First-principles data

HISS predicts that fluorine interstitial in low-density a-InGaZnO₄ with a density of 5.53 g cm⁻³ (fluoride site at q = -1, bond lengths F–Ga 1.94 Å and F–In 2.17 Å, E_F at the CBM, referenced to ½F₂) (remark: a learned potential made the glass; not checked against measurements; one site in one model) has a formation energy (charge -1) of -3.96 eV.
r2SCAN predicts that interstitial boron in the Σ9 (221)[11̄0] symmetrical tilt boundary of CsCl-structured NiAl (4.06 solute atoms/nm²) (remark: a lower structure may exist; the solute changed the boundary's structure) has a shortest B-Ni distance of 1.94 Å, a shortest B-Al distance of 2.17 Å, a Bader charge of the B solute of -1.12 e and an expansion normal to the boundary, relative to the clean one of 0.35 Å.
HSE06-D3(BJ)//r2SCAN+rVV10 predicts that the reaction HfCp(OMe)3 → Hf(C5H5)(OMe)2* + OMe* (HfCp(OMe)3 = (cyclopentadienyl)trimethoxohafnium) on amorphous Al₂O₃ film surface with an areal OH density of 7.2/nm² (surface cell area 1.11 nm²) (remark: not checked against measurements; one patch of a glass that a learned potential made; the slab has a lower form) has a reaction energy (from the separated reactants to the adsorbed products) of -1.64 eV.
HISS predicts that an O vacancy near the interface of amorphous SiO2 on amorphous InGaZnO4 (0.8 Å into the amorphous InGaZnO4 from interface 1, total charge +1, reaction: H in the O vacancy → the vacancy + H on a nearby anion) (remark: one path at one site in one model; not checked against measurements) has a forward barrier of 2.42 eV, a reverse barrier of 0.22 eV and a reaction energy (final less initial state) of 2.21 eV.
HSE06 on r2SCAN geometries gives a Ga atom (bonded to 4 O; 3.43 Å from the defect) at an O vacancy holding one H (charge +1; as H on metal; the missing O was bonded to 3 Ga; nearest metals Ga at 1.9 Å, Ga at 2.1 Å, Ga at 2.3 Å, In at 3.0 Å and Ga at 3.4 Å) in amorphous InGaO_x (In/Ga = 1/5) (remark: such values missed their lab check; a learned potential made the glass) a quadrupole coupling C_Q of ⁷¹Ga of 12.9 MHz.
r2SCAN+rVV10 gives HNMe2 adsorbed on TiN(111), with a full layer of O in the places of the next N (undissociated, 1.08 molecules/nm²) (remark: not checked against measurements; an idealized termination; a bond of the surface opens) an adsorption energy (negative if bound) of -1.08 eV.
HISS predicts that Se on Si's site in zinc-blende SiGe in F-43m (an ordered alloy, net spin 1 μB at charge +1 and 0 μB at charge 0) (remark: from an extrapolated curve; such barriers missed their lab check, and real ones can be far lower) has a classical capture barrier from the configuration-coordinate curves (electron capture at charge +1) of 0.98 eV.
r2SCAN gives brittle cleavage along a (0001) sheet of Cu solutes occupying Ru lattice sites in ruthenium in P6₃/mmc (Γ_Cu = 3.95 nm⁻² (1 per 4 primitive 2D cells), cell charge q = 0, cleaved between atomic planes spaced by 2.13 Å) (remark: this method missed its lab check) a change in the relaxed work of separation per Cu atom (its segregation energy from the crystal to the new surface, negative if it embrittles) of -0.99 eV and a relative change in the relaxed work of separation (from the pure crystal's) of -10.9 %.
rev-vdW-DF2//r2SCAN+rVV10 gives the reaction [C4H9S]* + MoCp2H2 → H* + [C4H9S]MoH(C5H5)2* (MoCp2H2 = bis(cyclopentadienyl)dihydridomolybdenum) at a full inhibitor layer of butanethiol (bound by BuSH → C4H9S* + ½ H2; 5.9 per nm²), less one molecule per cell, on clean molybdenum (110) surface (surface cell area 1.54 nm²) (remark: not checked against measurements; the top may be a constrained point on the way into the layer) a transition-state energy (relative to the separated reactants) of 0.59 eV.
r2SCAN+rVV10 predicts that vacancy-compensated HfO₂:La (space group Pca21, 6.25 at.% La on a cation basis, 1.56% of O sites empty, dopants filling neighboring cation planes ⊥ c in turn) (zero stress, Hf₃₀La₂O₆₃ supercell, homogeneous switching with the polar and spacer layers exchanging roles) has a mean travel of the anions relative to the cations of 0.544 Å and an effective charge of an anion over its travel of -1.94 e.
ωB97M-V//ωB97X-D3(BJ) gives the pre-reaction complex of the gas-phase ligand exchange WO₂Cl₂ + Al(CH₃)₃ → WO₂(CH₃)Cl + Al(CH₃)₂Cl (multiplicity: singlet) (remark: not checked against measurements) an enthalpy at 298 K relative to the separated reactants of -62.1 kJ/mol.
PW6B95-D3(BJ)//ωB97X-D3(BJ) gives the gas-phase oxidative addition Ru(C2H5)Cp(CO) + SiH4 → RuH(C2H5)(SiH3)Cp(CO) (remark: the same calculation in ωB97M-V missed its lab check on activation energies; part of the path wasn't followed, so the barrier may be higher) an activation enthalpy at 298 K (from separated reactants, singlet path) of 45.8 kJ/mol.
r2SCAN+rVV10 gives the etch step (*Si)2(*SiCl)Si• + NF3(g) → (*Si)2(*SiCl)SiF + NF2(g) (the dangling bond taking F from NF3) on silicon (100) surface in the 2×1 reconstruction with one chlorine atom at each end of every dimer (cell area 1.18 nm²) a Si-F distance at the transition state (a bond that the reaction forms) of 2.50 Å, a F-N distance at the transition state (a bond that the reaction breaks) of 1.54 Å and a lower bound on the transition state's imaginary frequency of 405 cm-1.
RPBE-D3//r2SCAN+rVV10 gives atomic Cl adsorbed on fluorinated monoclinic HfO2(001), with 7.6 bridging F per nm² (surface coverage 0.95 /nm²) (remark: not checked against measurements; one of several forms of this termination; the surface is metastable, as it has a lower form) an adsorption energy (negative if bound) of -0.96 eV and an adsorption energy (against half a free Cl2 molecule) of 0.34 eV.
PBEsol predicts that Mn substituting for Al at the (211) twin boundary in θ-CuAl2 (1.36 solute atoms/nm²) (remark: may include another fault beside the boundary) has a magnetic moment of the Mn solute of 3.08 μB.
r2SCAN gives a pair made of carbon at the oxygen position and chlorine at the oxygen position in beta-gallium oxide in C2/m (charge -1, on the O site with 4 Ga at 1.87 to 2.07 Å and the O site with 3 Ga at 1.84 to 1.94 Å, atom: C with 4 Ga at 1.88 to 1.95 Å, part of the defect) a Bader charge of C (ground state) of -1.51 e.
HSE06 predicts that the aluminum interstitial in 2H-tungsten disulfide has a distance from the Al atom to its nearest neighbour, S (charge +3) of 2.39 Å and a distance from the Al atom to its nearest neighbour, S (charge +1) of 2.45 Å.
r2SCAN+rVV10//rev-vdW-DF2 predicts that SiH2N(C(CH3)(NCH(CH3)2))(CH(CH3)2) adsorbed on Ni/Si-terminated NiSi(010) (axes b < a < c) (remark: the same calculation in rev-vdW-DF2 missed its lab check) has a formation energy (against CH4(g), NH3(g), SiH4(g) and H2(g)) of 4.44 eV.
PBE0-D4//rev-vdW-DF2 predicts that gaseous Zn2(C8H18NO)2(Et)2 in the saturated vapor over solid Zn2(C8H18NO)2(Et)2 (C8H18NO has SMILES CC(CN(C)C)C(C)(C)[O-]) (P21/c molecular crystal with 2 formula units in the primitive unit cell) (remark: the same calculation in rev-vdW-DF2 missed its lab check on differences between like compounds; melting and decomposition are ignored; this method overstates metal-organics' vapor pressures, on average over tenfold) has a mole fraction (at the temperature where the vapor pressure is 1 Torr) of 1.
rev-vdW-DF2 gives MoH₂ on Mo/N-terminated β-Mo₂N(001) (remark: this method missed its lab check) a formation energy (against Mo(s) and H2(g)) of 0.44 eV.
harmonic transition-state theory on rev-vdW-DF2 predicts that the reaction Ti(C6H6)* → Ti(cyclo[CCHCHCHCHCH])* + H* on Si-terminated C49-TiSi2(021) (axes a < c < b) (remark: this method missed its lab check on barriers) has a log10 of the forward rate constant in s⁻¹ (200 °C) of -6.8, a log10 of the forward rate constant in s⁻¹ (300 °C) of -3.5, a log10 of the forward rate constant in s⁻¹ (400 °C) of -1.1 and a log10 of the backward rate constant in s⁻¹ (300 °C, per site at unit coverages) of -0.4.
rev-vdW-DF2//r2SCAN+rVV10 predicts that tetrakis(dimethylamido)hafnium adsorbed on a full inhibitor layer of 1,3-dimethylimidazol-2-ylidene (bound by IMe → C5H7N2* + ½ H2; 3.4 per nm²) on bare W(110) (1.48 nm² cell) (remark: not checked against measurements) has a molecular adsorption energy (negative if bound) of -0.59 eV.
ωB97M-V//ωB97X-D3(BJ) predicts that gaseous HfCp(NH2)3 (name: triamido(cyclopentadienyl)hafnium) (remark: not checked against measurements) has a vertical ionization energy of 8.60 eV and an adiabatic ionization energy of 7.92 eV.
LDA predicts that a Ruddlesden-Popper Sr₃Ti₂O₇ supercell (2 f.u.) containing 2 La on the Sr sublattice and 2 Sc on the Ti sublattice (lowest arrangement found, stress-free, space group P-1, the ideal Ruddlesden-Popper cell's axes a ≤ b, single domain at 0 K and fixed strain) (remark: the same calculation in r2SCAN+rVV10 missed its lab check) has a permittivity between fields of ±1 MV/cm (along a) of 37.5, a polarization induced by 1 MV/cm (along a) of 3.23 μC/cm² and an energy density stored at 1 MV/cm (along a) of 1.61 J/cm³.